Simulation summary

## a-Al₂O₃ with an OH site density of 7.2 sites/nm², reaction Mo(CO)6 → Mo(CO)5* + CO at a full inhibitor layer of hexafluoroacetylacetone (enol) (bound by Hhfac + OH* → C5HO2F6* + H2O; 2.7 per nm²), 1.11 nm² cell
optB88-vdW//r2SCAN+rVV10 results
remark: not checked against measurements; from a constrained structure, not a true saddle; one patch of a glass that a learned potential made; the slab has a lower form
saddle-point energy relative to the isolated reactants: 6.31 eV
activation barrier relative to the adsorbed state: 7.00 eV

## clean Ru(0001), reaction Ru(acac)2(CO)2 → Ru(acac)(CO)2* + acac* (Ru(acac)2(CO)2 = bis(acetylacetonato)dicarbonylruthenium), 1.57 nm² cell
r2SCAN+rVV10 results
remark: this method missed its lab check on barriers; a higher saddle may lie on the way; crowded by its periodic images
saddle-point energy relative to the isolated reactants: -3.49 eV

## bare Cu(111), reaction C6H13S* + H2 → HexSH + H* at a full inhibitor layer of hexanethiol (bound by HexSH → C6H13S* + ½ H2; 6.1 per nm²), 1.48 nm² cell
rev-vdW-DF2//r2SCAN+rVV10 results
remark: r2SCAN+rVV10 missed its lab check on layers' densities and losses; a higher saddle may lie on the way
saddle-point energy relative to the isolated reactants: 1.18 eV
max ΔE‡ from a minimum on the path: 0.79 eV

## methylated amorphous SiO2 (a model of SiOCH), with 2.8 Si-CH3 and 1.4 OH per nm², reaction [CO2]H* + RuO4 → [CO2]ORuO2(OH)* at a full inhibitor layer of HCOOH (bound by HCOOH + OH* → CHO2* + H2O; 1.4 per nm²), less one molecule per cell,, 1.45 nm² cell
HSE06-D3(BJ)//r2SCAN+rVV10 results
remark: not checked against measurements; one patch of a glass that a learned potential made; the slab may have a lower form
saddle-point energy relative to the isolated reactants: 0.29 eV
activation barrier relative to the adsorbed state: 0.93 eV
final-state energy with products adsorbed, relative to reactants at infinite separation: -2.84 eV